Simulation summary

Formula, Symmetry, Method, Result
Y6AlS4, "Cmcm, #63", DFT (r2SCAN), elastic constant (C44) 32.9 GPa; elastic constant (C55) 48.5 GPa; elastic constant (C66) 75.7 GPa
Fr4Ca3Cl10, "I4/mmm, #139", r2SCAN+rVV10, volume 33 Å³/atom